{"compound": "Mg1 O1", "system": "strontium on the magnesium site, 1 in every 27 substituted", "method": "DD-PBE0", "computed widest gap in the density of states around E_F [eV]": 7.672, "computed energy gap between occupied and unoccupied states [eV]": 7.672, "experiment": "undoped Mg1 O1 (rock-salt, Fm-3m): band gap 7.8 eV (approximate)"}
{"compound": "Ca1 Mg1 P2 Sr1", "space_group": "No. 36", "method": "r2SCAN+rVV10", "computed bandgap [eV]": 1.5}
{"compound": "HfZr7N8", "space_group": "C2/m", "system": "Se substituting for N (site 4 of 4), 1 in 24", "method": "HSE06", "N(E) within ~0.4 eV of E_F [states/eV per atom]": 0.288}
{"compound": "Li1 O8", "space_group": "No. 2", "method": "SOGGA", "N(E) within ~0.4 eV of E_F [states/eV per atom]": 0.303}
{"compound": "Cd2 Mg1 S2 Te1", "space_group": "No. 156", "method": "PET-MAD-S 1.6 (machine-learned potential)", "single-crystal elastic constant C44 [GPa]": 14.85, "Poisson's ratio ν_H in the Hill approximation": 0.350, "polycrystalline P-wave velocity [km/s]": 4.046, "S-wave velocity of the polycrystalline material [km/s]": 1.942, "θ_D^el [K]": 215.2}
{"compound": "As1 Ga3 In2 Sb4", "space_group": "No. 44", "system": "(100) slab, thickness t = 4.4 Å", "method": "HSE06", "computed bandgap [eV]": 1.3}
{"compound": "As3 In6 P2 Sb1", "space_group": "No. 25", "system": "neutral vacant indium site (site 2 of 4), 24-atom supercell, referenced to the pure elements", "method": "PBEsol", "remark": "doubtful", "formation energy E_f [eV]": 3.6}
{"compound": "Br1 Cl1 Cs2 F2", "space_group": "No. 107", "system": "neutral vacant fluorine site (next to 1 Cl and 5 Cs), periodic cell with 30 atoms", "method": "r²SCAN", "total spin moment m_s of the cell [μ_B]": 1, "maximum spin magnetic moment on a single atom [μ_B]": 0.555}
{"compound": "In1 Ni1 Ru1 Zr1", "space_group": "No. 216", "system": "scandium on the zirconium site, 1 in every 8 substituted", "method": "PBEsol", "N(E) within ~0.4 eV of E_F [states/eV per atom]": 0.638}
{"compound": "Ag1 Ba1 S2 Sc1 Se1", "space_group": "No. 63", "system": "(110) slab, thickness t = 11.5 Å", "method": "r²SCAN", "valence band maximum below the vacuum level [eV]": 4.7}
{"compound": "Hf4 In5 Mg1", "space_group": "No. 123", "system": "(101) slab, thickness t = 12.2 Å", "method": "r2SCAN+D3(BJ)", "vacuum work function [eV]": 3.7}
{"compound": "ZrTi2Sn2S10", "system": "Bi substituting for S (next to 3 Ti) in a sheet, 1 in 30", "method": "N12", "remark": "doubtful", "vacuum work function [eV]": 5.3}
{"compound": "Sc3Ru3BP2", "space_group": "P-62m", "system": "(10-10) surface, 5.6 Å film", "method": "PBEsol", "computed bandgap [eV]": 0.0}
{"compound": "NdSF", "space_group": "P4/nmm", "system": "(001) surface, 6.8 Å film", "method": "PBEsol", "valence band maximum below the vacuum level [eV]": 5.9}
{"compound": "Ni7 Zr2", "space_group": "No. 12", "system": "(001) slab, thickness t = 6.0 Å", "method": "EAM (force field)", "surface energy per unit area [J m-2]": 2.0}
{"compound": "Ca2 Hf1 O4", "space_group": "No. 55", "system": "(100) slab, thickness t = 8.5 Å", "method": "r2SCAN+SOC", "valence band maximum below the vacuum level [eV]": 5.8}
{"compound": "Ge1 Ir1 Mn1 Ru1", "space_group": "No. 216", "system": "(110) slab, thickness t = 8.5 Å", "method": "PBEsol", "N(E) within ~0.2 eV of E_F [states/eV per atom]": 0.659, "spin polarization ratio near the Fermi energy [%]": 36.70, "maximum spin magnetic moment on a single atom [μ_B]": 3.677}
{"compound": "Ag1 Pd2 Y4", "space_group": "No. 166", "method": "HSE06", "computed bandgap [eV]": 0.0}
{"compound": "Al4 La3 Sn2", "space_group": "No. 12", "method": "PBEsol", "formation enthalpy [eV per atom]": -0.6}
{"compound": "Co4 Cu1 Ni1", "space_group": "No. 146", "system": "neutral vacant copper site, 24-atom supercell, referenced to the pure elements", "method": "PBEsol", "formation energy E_f [eV]": 1.6}
{"compound": "Mg2 O8 Si3", "space_group": "No. 12", "method": "HISS", "electron band mass [m_e]": 0.43}
{"compound": "As3 Be2 Ge1 P1 Si1", "space_group": "No. 1", "method": "vdW-DF-cx", "remark": "doubtful: it includes the strain energy of another functional's geometry", "formation enthalpy [eV per atom]": -0.2}
{"compound": "La2Sn2O7 pyrochlore", "system": "sodium on the tin site, 1 in every 8 substituted", "method": "r²SCAN", "unit-cell edge length a [Å]": 10.79, "mean distance between the dopant and its 6 nearest neighbours [Å]": 2.329, "lattice volume change on a per-atom basis [%]": 1.628}
{"compound": "Fe5 Mn1 Ni6", "space_group": "No. 12", "system": "(100) slab, thickness t = 6.1 Å", "method": "PBEsol", "magnetic moment [μ_B/atom]": 1.7}